DFT results

A surface Ge atom (bonded to 2 Si and Ge, and to C of the adsorbate; 0.5 Å below the adsorbate-free surface's top heavy atom) beside intact adsorbed acetylacetone (enol) on bare Si0.5Ge0.5(100), with buckled dimers (p(2×2)) (coverage 0.82 per nm²) was studied in PBEsol ΔSCF on r2SCAN+rVV10 geometries (remark: one random arrangement of the alloy; a 3p hole stands in for the 3d one), where its core-level Ge 3d5/2 binding energy (from the vacuum level of the adsorbate-free surface, calibrated to one measured line) equals 33.89 eV and its core-level Ge 3d5/2 binding-energy shift (relative to the substrate's own line) equals -0.04 eV.

A surface Ge atom (bonded to H and 2 Ge, and to Cl of the adsorbate; level with the adsorbate-free surface's top heavy atom; one of 2 alike) beside reacted Cl2 (split into 2 × Cl (on Ge)) on Ge(100)-(2×1), with one H on each dimer atom (coverage 0.78 per nm²) was studied in PBEsol ΔSCF on r2SCAN+rVV10 geometries (remark: a 3p hole stands in for the 3d one; other products may be lower), where its core-level Ge 3d5/2 binding energy (from the vacuum level of the adsorbate-free surface, calibrated to one measured line) equals 34.36 eV and its core-level Ge 3d5/2 binding-energy shift (relative to the substrate's own line) equals 0.65 eV.